Computed values

Calculations on the reaction Si-H* + V(NMe2)4 → Si-V(NMe2)3* + HNMe2 (ligand exchange on a hydrogen-ended surface) on Si(100)-(2×1)-H with singly H-terminated dimer atoms (A = 1.18 nm² per surface cell) with r2SCAN+rVV10 yield a V-Si bond length of the newly formed bond in the product of 2.55 Å.